{"compound": "Al1 N1", "system": "C–Y defect pair (CN–YAl), charge 0, spin 1/2, about C3v symmetry, nucleus: Al with 3 N at 1.88 to 1.89 Å and 1 C at 1.94 Å, 1.94 Å from the atom with the most spin, mean of 3 alike", "method": "PBEsol on HSE06 geometries", "²⁷Al nuclear quadrupole coupling constant (NQCC) [MHz]": -3.01, "atomic spin population (Voronoi partitioning) [electrons]": 0.008}
{"compound": "sapphire (Al2O3)", "system": "C–Ge defect pair (CAl–GeAl), charge -1, spin 1/2, about C3 symmetry, nucleus: Al with 6 O at 1.84 to 1.98 Å, 3.1 Å from the atom with the most spin, mean of 3 alike", "method": "PBEsol on HSE06 geometries", "remark": "this charge is never the stable one", "²⁷Al nuclear quadrupole coupling constant (NQCC) [MHz]": 3.85, "atomic spin population (Voronoi partitioning) [electrons]": 0.002}